Calculated properties

With r²SCAN, we obtain for ScNi2Au (space group P4/mmm) (remark: metallic, and in good metals electrons carry most of the heat) a bulk/shear modulus ratio of 2.21, a P-wave velocity VP of 4.94 km s⁻¹, a transverse speed of sound of 2.62 km s⁻¹, an average sound speed v_avg of 2.93 km s⁻¹, a Debye temperature of 362 K and a theoretical minimum κL of 0.97 W m⁻¹ K⁻¹. With r²SCAN, we obtain for lutetium palladium arsenide (LuPdAs) (space group P6̄2m) (remark: metallic, and in good metals electrons carry most of the heat) a bulk/shear modulus ratio of 2.30, a P-wave velocity VP of 4.18 km s⁻¹, a transverse speed of sound of 2.20 km s⁻¹, an average sound speed v_avg of 2.46 km s⁻¹, a Debye temperature of 277 K and a theoretical minimum κL of 0.69 W m⁻¹ K⁻¹. With r2SCAN+U+rVV10, we obtain for C3H4FeO5 (space group Pc) a bulk/shear modulus ratio of 2.54, a P-wave velocity VP of 3.97 km s⁻¹, a transverse speed of sound of 2.02 km s⁻¹, an average sound speed v_avg of 2.26 km s⁻¹, a Debye temperature of 313 K and a theoretical minimum κL of 0.97 W m⁻¹ K⁻¹. With r²SCAN, we obtain for ScHf2NbC4 (space group P2/m) (remark: metallic, and in good metals electrons carry most of the heat) a bulk/shear modulus ratio of 1.31, a P-wave velocity VP of 7.24 km s⁻¹, a transverse speed of sound of 4.45 km s⁻¹, an average sound speed v_avg of 4.91 km s⁻¹, a Debye temperature of 637 K and a theoretical minimum κL of 1.7 W m⁻¹ K⁻¹. Calculations on barium strontium molybdenum nitride (BaSr₂MoN₄) (space group Pmn2₁) with r²SCAN yield a bulk/shear modulus ratio of 3.96, a P-wave velocity VP of 4.50 km s⁻¹, a transverse speed of sound of 1.96 km s⁻¹, an average sound speed v_avg of 2.21 km s⁻¹, a Debye temperature of 241 K and a theoretical minimum κL of 0.63 W m⁻¹ K⁻¹. With r²SCAN, we obtain for intermetallic La₂Pt₆Ga (space group C2/m) (remark: metallic, and in good metals electrons carry most of the heat) a bulk/shear modulus ratio of 3.18, a P-wave velocity VP of 3.87 km s⁻¹, a transverse speed of sound of 1.82 km s⁻¹, an average sound speed v_avg of 2.05 km s⁻¹, a Debye temperature of 228 K and a theoretical minimum κL of 0.58 W m⁻¹ K⁻¹. Calculations on C₁₀H₈MnO₆ (space group C2/c) with r2SCAN+rVV10 yield a bulk/shear modulus ratio of 2.49, a P-wave velocity VP of 3.57 km s⁻¹, a transverse speed of sound of 1.83 km s⁻¹, an average sound speed v_avg of 2.05 km s⁻¹, a Debye temperature of 282 K and a theoretical minimum κL of 0.86 W m⁻¹ K⁻¹. With r²SCAN, we obtain for intermetallic ScPdCuZn (space group F4̄3m) (remark: metallic, and in good metals electrons carry most of the heat) a bulk/shear modulus ratio of 3.80, a P-wave velocity VP of 4.65 km s⁻¹, a transverse speed of sound of 2.05 km s⁻¹, an average sound speed v_avg of 2.32 km s⁻¹, a Debye temperature of 279 K and a theoretical minimum κL of 0.79 W m⁻¹ K⁻¹. With r²SCAN, we obtain for intermetallic PtCuAg₂ (space group R3m) (remark: metallic, and in good metals electrons carry most of the heat) a bulk/shear modulus ratio of 3.06, a P-wave velocity VP of 4.09 km s⁻¹, a transverse speed of sound of 1.95 km s⁻¹, an average sound speed v_avg of 2.19 km s⁻¹, a Debye temperature of 263 K and a theoretical minimum κL of 0.72 W m⁻¹ K⁻¹. With r²SCAN, we obtain for intermetallic Sc₄Mg (space group I4/mmm) (remark: metallic, and in good metals electrons carry most of the heat) a bulk/shear modulus ratio of 1.66, a P-wave velocity VP of 5.90 km s⁻¹, a transverse speed of sound of 3.41 km s⁻¹, an average sound speed v_avg of 3.78 km s⁻¹, a Debye temperature of 387 K and a theoretical minimum κL of 0.83 W m⁻¹ K⁻¹. Calculations on LaMnFeGe2 (space group I-4m2) with r²SCAN (remark: metallic, and in good metals electrons carry most of the heat) yield a bulk/shear modulus ratio of 1.46, a P-wave velocity VP of 4.87 km s⁻¹, a transverse speed of sound of 2.92 km s⁻¹, an average sound speed v_avg of 3.23 km s⁻¹, a Debye temperature of 361 K and a theoretical minimum κL of 0.84 W m⁻¹ K⁻¹. With r²SCAN, we obtain for lanthanum ruthenium platinum phosphide (La₂RuPt₃P₄) (space group P4̄m2) (remark: metallic, and in good metals electrons carry most of the heat) a bulk/shear modulus ratio of 2.45, a P-wave velocity VP of 4.82 km s⁻¹, a transverse speed of sound of 2.48 km s⁻¹, an average sound speed v_avg of 2.78 km s⁻¹, a Debye temperature of 318 K and a theoretical minimum κL of 0.80 W m⁻¹ K⁻¹.